Calculated properties

- chalcopyrite CuAlS2 (I-42d), (110) surface, 7.5 Å film: PET-MAD-S 1.6+D3(BJ) (machine-learned potential) surface formation energy 0.79 J m⁻²
- (010)-oriented Ta$_3$CN$_2$ surface (Cm), 5.9 Å film: SevenNet-l3i5 (machine-learned potential) surface formation energy 2.72 J m⁻²
- TiO2(B) (C2/m), (110) surface, 10.7 Å film: MACE-MPA-0 (machine-learned potential) surface formation energy 0.56 J m⁻² [measured: TiO2 (rutile, P42/mnm): mean surface energy 2.2 J/m² (surface enthalpy)]
- (11$\bar{2}$0)-oriented SnGeSSe surface (R3m), 4.0 Å film: PET-OMat-S (machine-learned potential) surface formation energy 0.13 J m⁻²
- (100)-oriented ordered AlP$_{0.6}$As$_{0.4}$ surface (Imm2), 5.9 Å film: GGA-PBEsol surface formation energy 0.97 J m⁻²
- (11$\bar{2}$0)-oriented Ti$_4$CN$_3$ surface (R$\bar{3}$m), 4.5 Å film: LDA (remark: doubtful: it includes the strain energy of another functional's geometry) surface formation energy 3.66 J m⁻²
- (11$\bar{2}$0)-oriented AlGa$_3$P$_3$As surface (R3m), 5.8 Å film: GGA-PBEsol surface formation energy 0.89 J m⁻²
- Ruddlesden-Popper Sr2TiO4 (I4/mmm), (001) surface, 18.8 Å film: PET-MAD-S 1.6+D3(BJ) (machine-learned potential) surface formation energy 0.94 J m⁻²
- (010)-oriented GaIn$_2$Sb$_3$ surface (Imm2), 20.3 Å film: PET-MAD-S 1.6 (machine-learned potential) surface formation energy 0.48 J m⁻²
- ilmenite-type MgGeO3 (R-3), (0001) surface, 4.6 Å film: GGA-PBEsol (remark: doubtful: it includes the strain energy of another functional's geometry) surface formation energy 1.02 J m⁻²
- (111)-oriented Mg$_3$Pd surface (Pm$\bar{3}$m), 7.2 Å film: LDA (remark: doubtful: it includes the strain energy of another functional's geometry) surface formation energy 1.04 J m⁻²
- (001)-oriented B1 titanium carbide surface, 6.4 Å film: vdW-DF-C09 (remark: doubtful: it includes the strain energy of another functional's geometry) surface formation energy 2.29 J m⁻² [measured: TiC (Fm-3m): mean surface energy 1.19 J/m² (polycrystal)]